First-principles data

With ωB97M-V/SMD//B3LYP-D4 with 12 explicit outer waters, we obtain for aqueous [Pb(NO3)(H2O)4]⁺ (roughly square pyramidal, singlet, ligand bound by 1 O; ligand, in any protonation state: nitrate) a total intrinsic atomic orbital (IAO) charge on the outer waters of 0.23 e.